DFT results

According to GGA-PBEsol, Hf2ZrTaN4 (space group Pmm2) has a Debye temperature from elastic constants of 540.5 K.

At the GAM level, rhombohedral Ca<sub>2</sub>LaTaSe<sub>6</sub> (space group R-3, #148) shows a Debye temperature from elastic constants of 230.8 K.

At the AM05 level, hexagonal ScSeF (space group P6<sub>3</sub>/mmc, #194) shows a Debye temperature from elastic constants of 434.0 K.

According to DFT-LDA, Ca2ZnO3 (space group P-3m1) has a Debye temperature from elastic constants of 521.4 K.

According to GGA-PBEsol, MgPbHgSnTe4 (space group P2/m) has a Debye temperature from elastic constants of 166.8 K.

At the GGA-PBEsol level, Ca2BiSbO6 (space group C2/m) shows a Debye temperature from elastic constants of 405.1 K.

At the GGA-PBEsol level, Zn3Sn (space group R-3m) shows a Debye temperature from elastic constants of 201.0 K.

According to GFN1-xTB (tight binding), orthorhombic Ga<sub>4</sub>PAs<sub>2</sub>Sb (space group Amm2, #38) has a Debye temperature from elastic constants of 279.6 K.

According to GGA-PBEsol, SrPbSeO6 (space group P312) has a Debye temperature from elastic constants of 351.2 K.

According to GGA-PBEsol, orthorhombic Nb<sub>3</sub>Ir<sub>2</sub>NiZnAl<sub>2</sub> (space group Amm2, #38) has a Debye temperature from elastic constants of 404.9 K.

According to MACE-MPA-0 (machine-learned potential), orthorhombic Mg<sub>3</sub>GeO (space group Imma, #74) (remark: doubtful) has a Debye temperature from elastic constants of 486.7 K.

According to PET-OMat-S (machine-learned potential), triclinic MnCr<sub>2</sub>S<sub>4</sub> (space group P-1, #2) (remark: doubtful) has a Debye temperature from elastic constants of 383.6 K.

At the GGA-PBEsol level, trigonal MgZn<sub>2</sub>SeTe<sub>2</sub> (space group P3m1, #156) shows a Debye temperature from elastic constants of 218.7 K.

According to HSE, tetragonal Rh<sub>2</sub>ZnSi (space group P4/mmm, #123) has a Debye temperature from elastic constants of 404.3 K.

At the MACE-MPA-0 (machine-learned potential) level, orthorhombic BeCd<sub>3</sub>SeTe<sub>3</sub> (space group Amm2, #38) shows a Debye temperature from elastic constants of 181.2 K.

At the PET-OMAD-S (machine-learned potential) level, orthorhombic GaAlB<sub>2</sub>N<sub>4</sub> (space group Amm2, #38) shows a Debye temperature from elastic constants of 1008 K.

According to HSE, tetragonal Tl<sub>2</sub>LiIrCl<sub>6</sub> (space group I4/m, #87) has a Debye temperature from elastic constants of 127.5 K.

At the GGA-PBEsol level, In4NP2As (space group Pmm2) shows a Debye temperature from elastic constants of 277.7 K.

According to GGA-PBEsol, rhombohedral Zn<sub>6</sub>SeTe<sub>5</sub> (space group R3, #146) has a Debye temperature from elastic constants of 228.8 K.

According to GGA-PBEsol, tetragonal AgBS<sub>2</sub> (space group I-42d, #122) has a Debye temperature from elastic constants of 303.7 K.

According to MACE-MPA-0 (machine-learned potential), CrCuSe4 (space group P2/m) has a Debye temperature from elastic constants of 223.0 K.

At the r²SCAN level, TaCuAl2 (space group P4/mmm) shows a Debye temperature from elastic constants of 456.8 K.

At the r²SCAN level, α-CaH<sub>2</sub> shows a Debye temperature from elastic constants of 611.7 K.

At the PET-OMat-S (machine-learned potential) level, tetragonal Sc<sub>8</sub>Si<sub>5</sub>C (space group I-4, #82) shows a Debye temperature from elastic constants of 422.4 K.